Calculated properties

Compound; Space group; Method; Lowest optical phonon at the zone centre (negative if imaginary) [cm⁻¹]
CaAu2GaAl; P4/nmm; MACE-MPA-0 (machine-learned potential); 34.25